Computed values

DFT-r2SCAN run on Yb₃LuNiCu₃Sn₄ (space group Pmc2₁) finished: density = 9.49 g/cc, E_compound − E_competing phases = 15 meV/atom, cohesive energy of the solid = 3.88 eV/atom, DOS at EF = 0.81 per eV per atom
a fit to the RPA's screening (on r2SCAN's bands) run on Zr₂TeO₆ (space group P2₁/c) finished: range-separation parameter of the model dielectric function = 1.41 Å⁻¹
DFT-r2SCAN run on Ta₇B₂C₆ (space group P6₃/mmc) finished: enthalpy of formation = -0.69 eV/atom
DFT-r2SCAN run on CsCu₂VTe₄ (space group Pma2), (100) slab finished: valence band maximum below the vacuum level = 2.49 eV
r2SCAN+U run on CaTi₂O₄ (space group Cmcm) finished: density = 4.28 g/cc, E_compound − E_competing phases = -65 meV/atom
r2SCAN+rVV10 run on NaGe3P3 (space group Pnma) finished: enthalpy of formation = -0.16 eV/atom
DFT-r2SCAN run on CsLa₄Al₂Si₈ (space group P3̄m1) finished: specific surface energy of the easiest face in its most favourable termination = 0.31 J/m^2, work function Φ for the most stable facet and termination = 2.30 eV
DFT-r2SCAN run on BaMnO₂ (space group P3₁21), (0001) slab finished: r2SCAN energy change on adsorption of H₂ without dissociation = -0.10 eV
DFT-r2SCAN run on Cu₂Mg₁₀Zn₁₃Te₂₄ (space group Pm) finished: E_compound − E_competing phases = 33 meV/atom
DFT-r2SCAN run on RbSc₂₁Se₃₀ (space group C2/m), face: (1 5 4) finished: average surface energy γ_avg of the Wulff particle = 0.19 J/m^2, Wulff area ratio A_{hkl}/A_total for the dominant form = 75 %, particle flatness (Wulff model) = 6.11, elongation of the Wulff shape = 1.07, sphericity Ψ of the equilibrium particle shape = 0.54, E_f of a 5 nm nanoparticle = -1.870 eV/atom
DFT-r2SCAN run on NaGdGe38Se32S8 (space group P1) (remark: the magnetic order is undecided) finished: net magnetization = 0.09 Bohr magnetons per atom
r2SCAN, with faces that a learned potential relaxed and DFT didn't run on V₁₃O₁₆ (space group I4̄3m) finished: formation energy of a 5 nm nanoparticle from MLIP-relaxed slabs (no DFT relaxation) = -2.354 eV/atom
DFT-r2SCAN run on NaLi₂In₄Rh₅F₃₀ (space group P3̄) finished: density = 4.92 g/cc, E_compound − E_competing phases = 14 meV/atom, cohesive energy of the solid = 3.98 eV/atom
DFT-r2SCAN run on CsLaTi₂O₆ (space group P4/mmm) finished: net magnetization = 0.00 Bohr magnetons per atom
DFT-r2SCAN run on Li₃CaLuSiN₄ (space group P2₁/m) finished: net magnetization = 0.00 Bohr magnetons per atom
r2SCAN+rVV10 run on In3Bi (space group Pm-3m), (211) surface (remark: perhaps lowered by a distortion) finished: surface energy per unit area = 0.47 J/m^2
DD-r2SCANH with spin-orbit coupling run on ZnSn(BO₃)₂ (space group R3̄) finished: lowest direct band-to-band transition energy minus band gap in DD-r2SCANH = 0.42 eV
r2SCAN+rVV10 run on Hg₃AsSCl (space group P3m1) finished: enthalpy of formation = -0.26 eV/atom
PBEsol, with faces that a learned potential relaxed and DFT didn't run on La₅Si₂HI (space group I4/mcm), face: (0 0 1) finished: formation energy of a 5 nm nanoparticle from MLIP-relaxed slabs (no DFT relaxation) = -0.525 eV/atom
r2SCAN, at 300 K with vibrations run on La₂OTe₂ (space group Ibam) finished: mean atomic volume at T = 300 K (r²SCAN, lattice vibrations included) = 28.90 Å³ per atom
DFT-r2SCAN run on WPt₂ (space group Cmcm) finished: enthalpy of formation = -0.33 eV/atom
r2SCAN+rVV10 run on SrTa₂Se₄ (space group Pbcm), (110) slab finished: surface energy per unit area = 0.84 J/m^2
DFT-r2SCAN run on Ca3MoO6 (space group P21/c), (100) surface finished: surface energy per unit area = 1.03 J/m^2
r2SCAN+rVV10 run on PbMgSe₂ (space group R3̄m) finished: average volume per atom = 24.6 Å³ per atom
DFT-r2SCAN run on Nd₃Er₄Pt₃ (space group P6₃mc) finished: enthalpy of formation = -0.89 eV/atom
DFT-HSE06 run on CuGePS (space group Pca2₁) finished: calculated minimum vertical gap between the valence and conduction bands = 1.45 eV, calculated band gap including spin-orbit coupling = 1.36 eV
DFT-PBEsol run on TiTaB₃ (space group Cmcm), (101) slab finished: surface energy per unit area = 3.61 J/m^2
DFT-HSE06 run on KScSeS (space group R3m) finished: calculated minimum vertical gap between the valence and conduction bands = 3.28 eV, calculated band gap including spin-orbit coupling = 2.29 eV
DFT-r2SCAN run on Ba₂₃HgSb₈(BO₃)₈ (space group P3m1), (011̄1) slab (remark: may be polar) finished: surface energy per unit area = 0.64 J/m^2
r2SCAN+rVV10 run on orthorhombic SiS₂ (remark: no self-trapped carrier was found) finished: self-trapping energy of the hole polaron = 0.00 eV
RPBE run on AgGa2Te4 (space group R-3m) (remark: on (0001)) finished: DFT-RPBE potential of zero charge (pzc) = -0.62 V, electrochemical double layer capacitance per unit area at the RPBE level = 10.1 μF/cm²
DFT-r2SCAN run on NaSr₁₁B₄N₁₂ (space group P4/mmm), neutral N vacancy finished: change in total cell magnetization due to one vacancy = -0.98 Bohr magnetons